{"compound": "CsCl-type ScZn(110) surface", "system": "film 4.7 angstroms in thickness", "method": "DFT-PBEsol", "average DOS within approximately ±0.2 eV of the Fermi level [states/eV per atom]": 1.606}
{"compound": "Ta2Ni3Zn(10-10) surface", "space_group": "P6_3/mmc", "system": "film 12.6 angstroms in thickness", "method": "DFT (r2SCAN)", "average DOS within approximately ±0.2 eV of the Fermi level [states/eV per atom]": 1.026}
{"compound": "Zr6N5(110) surface", "space_group": "C2/m", "system": "film 13.9 angstroms in thickness", "method": "r2SCAN+SOC", "average DOS within approximately ±0.2 eV of the Fermi level [states/eV per atom]": 0.429}
{"compound": "TlNiO3(001) surface", "space_group": "Pnma", "system": "film 7.8 angstroms in thickness", "method": "DFT-PBEsol", "average DOS within approximately ±0.2 eV of the Fermi level [states/eV per atom]": 0.369, "spin polarization around the Fermi energy [%]": -15.62, "largest local spin magnetic moment μ_spin [μB]": 0.559}
{"compound": "MgPdAuZn", "space_group": "F-43m", "system": "(110) surface, 13.3 Å film", "method": "hybrid DFT (HSE06)", "average DOS within approximately ±0.2 eV of the Fermi level [states/eV per atom]": 0.337}
{"compound": "Y3Fe2B2N3(100) surface", "space_group": "I4/mmm", "system": "film 6.8 angstroms in thickness", "method": "DFT-PBEsol", "average DOS within approximately ±0.2 eV of the Fermi level [states/eV per atom]": 0.498, "spin polarization around the Fermi energy [%]": -38.47, "largest local spin magnetic moment μ_spin [μB]": 2.081}
{"compound": "Ir8Pt", "space_group": "I4/mmm", "method": "MS-B86bl", "average DOS within approximately ±0.2 eV of the Fermi level [states/eV per atom]": 1.001}
{"compound": "Fe2Al(0001) surface", "space_group": "P-3m1", "system": "film 7.6 angstroms in thickness", "method": "hybrid DFT (HSE06)", "average DOS within approximately ±0.2 eV of the Fermi level [states/eV per atom]": 0.276, "spin polarization around the Fermi energy [%]": -15.77, "largest local spin magnetic moment μ_spin [μB]": 2.933}
{"compound": "MgSc3In(110) surface", "space_group": "Cmcm", "system": "film 9.1 angstroms in thickness", "method": "BEEF-vdW", "average DOS within approximately ±0.2 eV of the Fermi level [states/eV per atom]": 1.559}
{"compound": "Cu3Al2", "space_group": "R-3m", "method": "DFT-PBEsol", "average DOS within approximately ±0.2 eV of the Fermi level [states/eV per atom]": 0.269}
{"compound": "YPtSn(10-10) surface", "space_group": "P-62m", "system": "film 12.9 angstroms in thickness", "method": "SOGGA", "average DOS within approximately ±0.2 eV of the Fermi level [states/eV per atom]": 0.550}
{"compound": "YbZnSn", "space_group": "P6_3mc", "method": "DFT (r2SCAN)", "remark": "doubtful", "average DOS within approximately ±0.2 eV of the Fermi level [states/eV per atom]": 1.704}
{"compound": "SrRu2SiP(100) surface", "space_group": "I4mm", "system": "film 4.1 angstroms in thickness", "method": "DFT-PBEsol", "average DOS within approximately ±0.2 eV of the Fermi level [states/eV per atom]": 0.818}
{"compound": "TaVB3", "space_group": "Cmcm", "method": "OFR2", "average DOS within approximately ±0.2 eV of the Fermi level [states/eV per atom]": 0.333}
{"compound": "K2NbCl2Br4(001) surface", "space_group": "C2/m", "system": "film 17.7 angstroms in thickness", "method": "DFT (r2SCAN)", "average DOS within approximately ±0.2 eV of the Fermi level [states/eV per atom]": 1.057}
{"compound": "Pt2Cu", "system": "(0001)-oriented slab, thickness of about 13 Å, with substitution of the outermost Pt by Au", "method": "PBEsol+SOC", "average DOS within approximately ±0.2 eV of the Fermi level [states/eV per atom]": 0.495}
{"compound": "Hf2GaN(11-20) surface", "space_group": "R3m", "system": "film 7.9 angstroms in thickness", "method": "hybrid DFT (HSE06)", "average DOS within approximately ±0.2 eV of the Fermi level [states/eV per atom]": 0.432}
{"compound": "Hf2ZrNi(110) surface", "space_group": "P4/mmm", "system": "film 4.5 angstroms in thickness", "method": "WC", "average DOS within approximately ±0.2 eV of the Fermi level [states/eV per atom]": 1.100}
{"compound": "Hf3Ir2RhAl3", "space_group": "P-62m", "method": "DFT (r2SCAN)", "average DOS within approximately ±0.2 eV of the Fermi level [states/eV per atom]": 0.445}
{"compound": "YPtGa4(110) surface", "space_group": "Cmcm", "system": "film 4.1 angstroms in thickness", "method": "DFT (r2SCAN)", "remark": "doubtful", "average DOS within approximately ±0.2 eV of the Fermi level [states/eV per atom]": 0.460}
{"compound": "BaPd2SnSb", "space_group": "P4/nmm", "system": "(100) surface, 7.0 Å film", "method": "DFT (r2SCAN)", "average DOS within approximately ±0.2 eV of the Fermi level [states/eV per atom]": 0.630}
{"compound": "Nb2CN", "space_group": "Cmc21", "system": "(110) surface, 4.1 Å film", "method": "HSE12s", "average DOS within approximately ±0.2 eV of the Fermi level [states/eV per atom]": 0.443}
{"compound": "TiCoNiZn(110) surface", "space_group": "F-43m", "system": "film 6.1 angstroms in thickness", "method": "HISS", "average DOS within approximately ±0.2 eV of the Fermi level [states/eV per atom]": 0.495}
{"compound": "La2NiGa6(110) surface", "space_group": "Fm-3m", "system": "film 9.4 angstroms in thickness", "method": "DFT-PBEsol", "average DOS within approximately ±0.2 eV of the Fermi level [states/eV per atom]": 0.465}
{"compound": "CaPtGa2", "system": "(010)-oriented slab, thickness: approx. 10 Å", "method": "DFT (LDA)", "average DOS within approximately ±0.2 eV of the Fermi level [states/eV per atom]": 0.477}
{"compound": "MgTi2C", "space_group": "R3m", "method": "hybrid DFT (HSE06)", "average DOS within approximately ±0.2 eV of the Fermi level [states/eV per atom]": 0.447, "mean magnitude of the group velocity on the Fermi surface [10⁵ m/s]": 4.258}
{"compound": "YAg2Al(110) surface", "space_group": "Fm-3m", "system": "film 11.9 angstroms in thickness", "method": "LDA (VWN)", "average DOS within approximately ±0.2 eV of the Fermi level [states/eV per atom]": 0.524}
{"compound": "Ru2CoNi(11-20) surface", "space_group": "R-3m", "system": "film 6.5 angstroms in thickness", "method": "DFT-PBEsol", "average DOS within approximately ±0.2 eV of the Fermi level [states/eV per atom]": 1.426, "spin polarization around the Fermi energy [%]": -14.09, "largest local spin magnetic moment μ_spin [μB]": 1.623}
{"compound": "Ti2NbCN2(110) surface", "space_group": "I4mm", "system": "film 8.6 angstroms in thickness", "method": "r2SCAN+SOC", "average DOS within approximately ±0.2 eV of the Fermi level [states/eV per atom]": 0.379}
{"compound": "TaIrSi(001) surface", "space_group": "Pnma", "system": "film 3.6 angstroms in thickness", "method": "DFT-PBEsol", "average DOS within approximately ±0.2 eV of the Fermi level [states/eV per atom]": 1.038}
{"compound": "Ru2Co2NiAl5(11-20) surface", "space_group": "R-3m", "system": "film 6.1 angstroms in thickness", "method": "DFT-PBEsol", "average DOS within approximately ±0.2 eV of the Fermi level [states/eV per atom]": 0.739}
{"compound": "MgHfZrZn(110) surface", "space_group": "P4mm", "system": "film 8.7 angstroms in thickness", "method": "EV93", "average DOS within approximately ±0.2 eV of the Fermi level [states/eV per atom]": 0.886}